Computed values

Formula; System; Functional; R(N-Al) in the transition-state geometry, new bond [Å]; R(H-N) in the transition-state geometry, new bond [Å]; TS bond length of the N–H bond that is cleaved [Å]; Lower bound on the magnitude of the imaginary frequency at the transition state [cm^-1]
clean GaN(10-10) surface; "reaction NH3(g) → NH2* + H* (dissociative adsorption; NH2 goes to the Al atom and H to the N atom) at two bonded surface atoms (bare Al and bare N), surface supercell of 1.32 nm²"; r2SCAN+rVV10; 1.91; 1.41; 1.28; 1343